First-principles data

Formula & Case & Theory & Remark & Shortest distance reached between the projectile and any molybdenum atom [Å] & Shortest distance reached between the projectile and any sulfur atom [Å] & Highest single-atom sulfur recoil energy in the target [eV] & Highest single-atom molybdenum recoil energy in the target [eV] \\
\hline
single layer of MoS2 & one impact of a neutral 75 eV Ar atom, incident along the normal, aimed at a point 0.1 Å from the middle of the widest gap between the top atoms, on a line that passes 1.73 Å from S at the top and 1.87 Å from S at the top, slab at 0 K & r2SCAN molecular dynamics & one trajectory, not a mean & 1.86 & 1.84 & 2.51 & 1.49 \\